Simulation summary

HSE06 predicts that K₂RbTlCd₂Si₂S₈ (P222, No. 16) (remark: doubtful: the cell and its end members may not have kept one structure) has a ΔH_mix relative to KTlCdSiS₄ (I222) and KRbCdSiS₄ (I222) of 1.433 meV per atom.